Simulation summary

At the HISS level, O interstitial in amorphous InGaZnO₄ (cooling rate 270 K/ps) (at a site where it rests at charge 0 as a peroxide ion, with O bonded to Ga at 1.84 Å, Zn at 2.01 Å, and O bonded to In at 2.13 Å) (remark: a learned potential made the glass; not checked against measurements, and a related check on crystals missed; a single hole may be bound too weakly; one site in one model; a lower form of another sort isn't counted) shows an effective electron correlation energy (U) of -0.33 eV.
At the HSE06 level, Fe(In) in ZB indium monophosphide (chemical potentials referenced to the elemental phases) (remark: a hybrid suits this metal reservoir poorly; not checked against measurements) shows a formation energy with the Fermi level at midgap of 0.81 eV, an energetically most favorable charge state, Fermi level halfway between VBM and CBM of -1 e, a formation energy at the VBM for charge state 0 of 0.94 eV and a formation energy at the VBM for charge state -1 of 1.51 eV.
According to transition-state theory on HSE06-D3(BJ)//r2SCAN+rVV10 with a ωB97M-V cluster correction, the reaction O-H* + SiH3(NMe2) → O-SiH3* + HNMe2 (first ligand exchange) on (101) face of α-cristobalite (SiO₂) bearing 4.9 single silanols (≡Si–OH) per square nanometre (computational cell spanning 1.63 nm^2) (remark: r2SCAN+rVV10 missed its lab check on barriers) has a log10 of the reaction rate per free site (s⁻¹) from the gas phase at 1 Torr and 100 °C of 3.7, a log10 of the reaction rate per free site (s⁻¹) from the gas phase at 1 Torr and 200 °C of 2.9, a log10 of the reaction rate per free site (s⁻¹) from the gas phase at 1 Torr and 300 °C of 2.4, a log10 of the reaction rate per free site (s⁻¹) from the gas phase at 1 Torr and 400 °C of 2.0, a base-10 log of the elementary-step rate constant, in s⁻¹, from the adsorbed initial state at 100 °C of 6.3 and a base-10 log of the elementary-step rate constant, in s⁻¹, from the adsorbed initial state at 200 °C of 7.3.
At the r2SCAN+rVV10 level, a surface O atom (bonded to N of the adsorbate; 1.1 Å above the adsorbate-free surface's top heavy atom) beside reacted NF3 (split into NO (with O from the slab, with no bond to the surface) and 3 × F (on Al)) on a-Al₂O₃ (7.2 F/nm²) (at a coverage of 0.90/nm²) (remark: one small patch, and a learned potential made the glass; the surface is metastable, as it has a lower form; other products may be lower) shows an O–N bond length to the adsorbate of 1.08 angstrom.